DFT results

BiSbTe₂S [No. 160]
functional: r2SCAN with spin–orbit coupling
bandgap (r2SCAN, SOC included): 0.07 eV